Calculated properties

With DFT-r2SCAN, we obtain for Sc2Zn3Ge (space group Fmmm) a crystallographic density D_x of 5.805 g/cm3, an average distance from each atom to its closest neighbor of 2.608 Å, an a of 6.518 Å, a b-axis length of 8.537 Å, a lattice parameter c of 14.75 Å and a Ge–neighbour distance averaged over the 3 closest atoms of 2.481 Å.